DFT results

cubic Co4AgSe8(001) surface in #216, 10.0 Å film
functional: r²SCAN+rVV10
remark: doubtful: it includes the strain energy of another functional's geometry
specific surface energy: 0.55 J m-2

tetragonal Cu2CdGeSe4
functional: vdW-DF3-opt2
computed energy separation between the highest filled and lowest empty states: 0.000 eV

CaCu4P2 in P42/mnm, (001) surface, 3.7 Å film
functional: BLYP
remark: doubtful: it includes the strain energy of another functional's geometry
specific surface energy: 0.79 J m-2

AlB4N5 in I-4
functional: DD-RSH-CAM
computed width of the largest electronic gap close to EF: 6.143 eV
computed energy separation between the highest filled and lowest empty states: 6.143 eV

orthorhombic Sr3Ga4 in #71
functional: r²SCAN
volume: 28.8 Å^3/atom

MnCoGa in I4mm, (100) surface, 7.4 Å film
functional: HSE06
remark: doubtful: it includes the strain energy of another functional's geometry
specific surface energy: 1.73 J m-2

tetragonal ordered Cd0.5Zn0.5Te in #115, zinc-site mercury, 1 in 8
functional: AM05
remark: doubtful: it includes the strain energy of another functional's geometry
substitution energy: 0.46 eV

Pb8Se3Te5 in P2/m
functional: r²SCAN
volume: 32.8 Å^3/atom

Fe7Pt3Ni2 in P2/m, Co substituting for Fe (site 4 of 5), 1 in 14
functional: PET-OMat-S (machine-learned potential)
substitution energy: 0.09 eV

cubic Rh in #225, substitutional aluminum atom, 1 in 27
functional: GGA-PBEsol
average DOS within approximately ±0.4 eV of the Fermi level: 1.322 states/eV per atom

triclinic La2Si2O7 in #1, oxygen-site selenium (site 1 of 14), 1 in 28
functional: r²SCAN
remark: doubtful: the cell isn't fully relaxed
computed width of the largest electronic gap close to EF: 4.109 eV
computed energy separation between the highest filled and lowest empty states: 4.109 eV

trigonal Mg2PbF6 in #162, neutral fluorine vacancy defect, 27-atom cell
functional: GGA-PBEsol
total magnetization of the cell: 1 Bohr magnetons
maximum site-projected spin moment: 0.236 Bohr magnetons

YNiAl2 in Cmmm
functional: HSE06
average DOS within approximately ±0.2 eV of the Fermi level: 0.472 states/eV per atom

cubic Mg4SeO3 in #221
functional: r²SCAN
photon energy at which the absorption coefficient reaches 10 μm⁻¹: 5.191 eV
optical reflectivity at a wavelength of 589 nm: 11.05 %
n(589 nm): 1.996
k at 589 nm: 0.000
n(193 nm): 2.815
k at 193 nm: 0.724

cubic ordered Mo0.25W0.75 in #225
functional: GGA-PBEsol
polycrystalline shear wave velocity: 2.942 km/s
elastic Debye temperature θD: 391.2 K

ScZrPtPd, (110)-oriented film, about 9 Å thick, with Ni for the outermost Pd
functional: N12
electron work function: 3.20 eV

inverse Heusler Mn2CoGe in F-43m, Cu substituting for Co, 1 in 8
functional: r²SCAN
remark: doubtful
substitution energy: 0.36 eV

monoclinic Pb4Cd3S7 in #8, neutral hydrogen interstitial, 42-atom cell
functional: r²SCAN
computed width of the largest electronic gap close to EF: 1.002 eV
computed energy separation between the highest filled and lowest empty states: 0.000 eV

monoclinic As2Se3 in #12
functional: r²SCAN+rVV10
computed width of the largest electronic gap close to EF: 0.748 eV
computed energy separation between the highest filled and lowest empty states: 0.748 eV
experimental value: As2Se3 (amorphous): optical gap 1.76 eV (298 K, Tauc gap)

tetragonal ZrRuAu2 in #123
functional: r²SCAN
cell parameter a: 3.925 Å
c-axis lattice parameter: 4.391 Å

monoclinic TaWMo2Se8 in #8, molybdenum-site antimony (site 1 of 2), 1 in 4
functional: TM
remark: doubtful: it includes the strain energy of another functional's geometry
substitution energy: 4.22 eV

wolframite NiWO4(010) surface, 5.6 Å film
functional: vdW-DF
remark: not the ground state
magnetization M: 0.33 μB/atom

LaYAu8Ag4 in P4/mmm
functional: GGA-PBEsol
volume: 19.1 Å^3/atom

monoclinic Ti4VGe3 in #15, vanadium-site molybdenum, 1 in 4
functional: r²SCAN
cell parameter a: 11.11 Å
cell parameter along the b axis: 9.918 Å
c-axis lattice parameter: 5.019 Å
avg. dopant–NN distance (6 neighbors): 2.568 Å
atomic volume change ΔΩ/Ω0: 0.479 %

trigonal Hf3CrAl3Ge2 in #157, neutral hafnium vacancy defect, 27-atom cell
functional: HSE06
average DOS within approximately ±0.4 eV of the Fermi level: 0.324 states/eV per atom
spin polarization near the Fermi level: -28.26 %
total magnetization of the cell: 5.122 Bohr magnetons
maximum site-projected spin moment: 3.063 Bohr magnetons

monoclinic Co3Ge4 in #12
functional: GGA-PBEsol
volume: 13.7 Å^3/atom

cubic Be4FeSi in #216, iron-site ruthenium, 1 in 8
functional: DD-RSH-CAM
computed width of the largest electronic gap close to EF: 0.956 eV
computed energy separation between the highest filled and lowest empty states: 0.956 eV

tetragonal MnFe2PtNi2(110) surface in #99, 5.6 Å film
functional: r²SCAN
remark: not the ground state
magnetization M: 2.00 μB/atom

orthorhombic CoRhAs2 in #31
functional: r²SCAN
average DOS within approximately ±0.4 eV of the Fermi level: 0.516 states/eV per atom

tetragonal Nb3WRh4Ni8 in #139
functional: HSE06
average DOS within approximately ±0.4 eV of the Fermi level: 0.568 states/eV per atom
ΔH_mix relative to WRhNi2 (P4/mmm) and NbRhNi2 (P4/mmm): 5.993 meV atom⁻¹

orthorhombic Ni3Cu2Ga in #65
functional: SOGGA
average DOS within approximately ±0.4 eV of the Fermi level: 0.720 states/eV per atom

monoclinic Sc5Fe(100) surface in #12, 10.2 Å film
functional: GGA-PBEsol
specific surface energy: 1.11 J m-2